Simulation summary

With WC, we obtain for V3S4 (P63/m) (-0.8% uniaxial deformation along [11-20]) a D(E) averaged from about 0.4 eV below to about 0.4 eV above E_F of 0.567 states/eV per atom.

With PBE, we obtain for RuCoNi2Si8 (P2/m) (-3% equibiaxial strain in (001)) a D(E) averaged from about 0.4 eV below to about 0.4 eV above E_F of 0.276 states/eV per atom, an energy relative to the unstrained structure of 19.78 meV/atom and an average in-plane stress (tensile positive) of -7.947 GPa.

With SCAN, we obtain for Sn2GeSiS8 (Cmm2) a D(E) averaged from about 0.4 eV below to about 0.4 eV above E_F of 0.142 states/eV per atom.

Calculations on LuCu4Al8 (I4/mmm) with MS2 yield a D(E) averaged from about 0.4 eV below to about 0.4 eV above E_F of 0.252 states/eV per atom.

Calculations on Sn3Ge8C (Pm) with LDA yield a D(E) averaged from about 0.4 eV below to about 0.4 eV above E_F of 0.148 states/eV per atom.

With PBEsol, we obtain for RuGe2 (Cmce) a D(E) averaged from about 0.4 eV below to about 0.4 eV above E_F of 0.591 states/eV per atom.

Calculations on KOs2S6 (Fd-3m) (at 4 GPa) with PBE yield a D(E) averaged from about 0.4 eV below to about 0.4 eV above E_F of 0.827 states/eV per atom.

Calculations on AgCuIn (Cm) with rev-vdW-DF2 yield a D(E) averaged from about 0.4 eV below to about 0.4 eV above E_F of 0.232 states/eV per atom.

Calculations on theta-Al2Cu (I4/mcm) with r²SCAN yield a D(E) averaged from about 0.4 eV below to about 0.4 eV above E_F of 0.319 states/eV per atom.

Calculations on Hf3NbO8 (I-42m) (-1.5% uniaxial deformation along [001]) with PBE (remark: doubtful: the average over energy may be far from the value at the Fermi level itself, and can even change the other way) yield a D(E) averaged from about 0.4 eV below to about 0.4 eV above E_F of 0.340 states/eV per atom.

Calculations on TiTaO4 (Cmc21) with PBEsol yield a D(E) averaged from about 0.4 eV below to about 0.4 eV above E_F of 0.329 states/eV per atom, a spin polarisation near the Fermi level of 61.64 % and a largest on-site spin moment of 0.806 Bohr magnetons.

With r²SCAN, we obtain for AuCu3Sn4 (C2) (+0.5% equibiaxial strain in (001)) a D(E) averaged from about 0.4 eV below to about 0.4 eV above E_F of 0.314 states/eV per atom, an energy relative to the unstrained structure of 0.473 meV/atom and an average in-plane stress (tensile positive) of 0.686 GPa.

Calculations on TaVN2 (P-6m2) (P-6m2-type order, 100% pairs of dissimilar atoms) with SCAN yield a D(E) averaged from about 0.4 eV below to about 0.4 eV above E_F of 0.562 states/eV per atom.

With PBEsol, we obtain for HfNi6Ge3Si3 (P-6m2) ((0001) in-plane biaxial strain of -2.25%, no out-of-plane cell relaxation) a D(E) averaged from about 0.4 eV below to about 0.4 eV above E_F of 0.559 states/eV per atom, an energy relative to the unstrained structure of 18.06 meV/atom and an average in-plane stress (tensile positive) of -10.36 GPa.

Calculations on CrB2 (P63/mmc) (under 8 GPa) with optB88-vdW yield a D(E) averaged from about 0.4 eV below to about 0.4 eV above E_F of 0.357 states/eV per atom.

With PBEsol, we obtain for W4Mo3N7 (P-6m2) (P-6m2-type order, 21% pairs of dissimilar atoms) a D(E) averaged from about 0.4 eV below to about 0.4 eV above E_F of 0.535 states/eV per atom.

With PW91, we obtain for Ir2NiAg2Cu7 (Pmm2) a D(E) averaged from about 0.4 eV below to about 0.4 eV above E_F of 0.656 states/eV per atom.

With PBE, we obtain for W3VS7Se (P3m1) ((0001) in-plane biaxial strain of +2%, no out-of-plane cell relaxation) a D(E) averaged from about 0.4 eV below to about 0.4 eV above E_F of 0.160 states/eV per atom, a spin polarisation near the Fermi level of -31.42 % and a largest on-site spin moment of 1.002 Bohr magnetons.

With LDA, we obtain for CuGa5Se8 (F-43m) (on the lattice of CuAl5Se8) a D(E) averaged from about 0.4 eV below to about 0.4 eV above E_F of 0.210 states/eV per atom.

Calculations on Co10NiIr (P3m1) with LDA yield a D(E) averaged from about 0.4 eV below to about 0.4 eV above E_F of 1.116 states/eV per atom, a spin polarisation near the Fermi level of -39.84 % and a largest on-site spin moment of 1.689 Bohr magnetons.

Calculations on NbMo3S7Se (P3m1) (-0.5% equibiaxial strain in (0001)) with rev-vdW-DF2 (remark: doubtful) yield a D(E) averaged from about 0.4 eV below to about 0.4 eV above E_F of 0.189 states/eV per atom.

Calculations on ReMoO6 (Cmmm) with r²SCAN (remark: doubtful) yield a D(E) averaged from about 0.4 eV below to about 0.4 eV above E_F of 0.215 states/eV per atom.

With r²SCAN, we obtain for WSbO5 (Pnma) a D(E) averaged from about 0.4 eV below to about 0.4 eV above E_F of 0.222 states/eV per atom.

With PBEsol, we obtain for InLiO (C2/m) a D(E) averaged from about 0.4 eV below to about 0.4 eV above E_F of 0.130 states/eV per atom.

With PBEsol, we obtain for TaNb4VN6 (P4/mmm) (under 10 GPa) a D(E) averaged from about 0.4 eV below to about 0.4 eV above E_F of 0.501 states/eV per atom, a spin polarisation near the Fermi level of 4.47 % and a largest on-site spin moment of 0.615 Bohr magnetons.

With PBE, we obtain for Hf5Nb2N7 (C2/m) a D(E) averaged from about 0.4 eV below to about 0.4 eV above E_F of 0.292 states/eV per atom.

With LDA, we obtain for Zr3WGe3Si5 (P2) ([010]–[100] shear strain: +6.75%) a D(E) averaged from about 0.4 eV below to about 0.4 eV above E_F of 0.295 states/eV per atom.

Calculations on HfPt6Si6 (P6/mmm) (at 10 GPa) with PBE (remark: doubtful) yield a D(E) averaged from about 0.4 eV below to about 0.4 eV above E_F of 0.434 states/eV per atom.

With MS2, we obtain for Chevrel phase Mo6CaS8 (remark: doubtful) a D(E) averaged from about 0.4 eV below to about 0.4 eV above E_F of 0.447 states/eV per atom.

Calculations on LaEuRu4Al6 (P6/mmm) with PBEsol yield a D(E) averaged from about 0.4 eV below to about 0.4 eV above E_F of 1.050 states/eV per atom, a spin polarisation near the Fermi level of 28.48 % and a largest on-site spin moment of 6.427 Bohr magnetons.

With SCAN, we obtain for VCrSe2 (C2/m) a D(E) averaged from about 0.4 eV below to about 0.4 eV above E_F of 0.289 states/eV per atom and a largest on-site spin moment of 3.661 Bohr magnetons.

Calculations on CSi2 (C2/m) with LAK yield a D(E) averaged from about 0.4 eV below to about 0.4 eV above E_F of 0.267 states/eV per atom.